First-principles data

* Sr2HfNbO6 (P4/mmm): PBE mean density of states in a window of roughly ±0.2 eV centred on E_F 0.261 states/eV per atom
* Nb₄P₂O (P-6m2, #187): PBEsol mean density of states in a window of roughly ±0.2 eV centred on E_F 0.469 states/eV per atom
* Cs₂HfVBr₆ (P-3m1, #164): WC mean density of states in a window of roughly ±0.2 eV centred on E_F 0.363 states/eV per atom, electron spin polarization in an energy window around E_F -84.15 %, max. atomic spin moment m_s 1.685 μ_B
* Ba₂BiTaO₆ (P4/mmm, #123), under 7.5 GPa: PBE (remark: doubtful) mean density of states in a window of roughly ±0.2 eV centred on E_F 0.094 states/eV per atom